{"compound": "tetragonal Pt3Ni2Au", "space_group": "P4/mmm", "method": "PBEsol+SOC", "net moment [μB per atom]": 0.30}
{"compound": "rhombohedral NbBTe", "space_group": "R-3m", "method": "rVV10", "lowest optical phonon at the zone centre (negative if imaginary) [cm⁻¹]": 74.79}